First-principles data

| Crystal | Space group | Functional | Remark | Formation energy referenced to the Cm phases of SnGe₄Si₇ and SnC₄Si₇ [meV atom⁻¹] |
|---|---|---|---|---|
| SnGeC3Si7 | Cm | r2SCAN meta-GGA | doubtful: it includes the strain energy of another functional's geometry | 9.614 |